Formula	Space group	System	Method	Remark	Result
InGaNAs	P3m1, #156	-	r2SCAN+rVV10	doubtful	⟨v_F⟩ 3.596 10⁵ m/s
Sc8AlGaN10	R-3m	-	PBE	doubtful: the gap is so narrow that the bands may be inverted	m_h* (harmonic average over directions) 0.530 m_e
cuprous aluminum tetrachloride	P2/m, #10	+2.4% strain along the [100] axis, no transverse cell relaxation	LDA	-	conduction-band effective mass 0.44 m_e
HgSiCSe	-	2D sheet, in-plane ε_xx = ε_yy = +1.5%	PBE	doubtful	workfunction 4.2 eV
SnSiC2	P3m1	-1.2% biaxial strain in the (0001) plane	HSE06	-	calculated band gap 1.8 eV
SrPdGa3	Cmcm, #63	+3% strain along the [100] axis, no transverse cell relaxation	WC	-	near-Fermi-level density of states (DOS, window half-width ≈ 0.2 eV) 0.313 states/eV per atom
Sr2HfPbO6	P4/m, #83	-	r2SCAN	-	calculated lowest direct band-gap energy E_dir 2.246 eV
GdFe2Ga9	P6/mmm, #191	-	PBE+U	-	E_form -0.2 eV/atom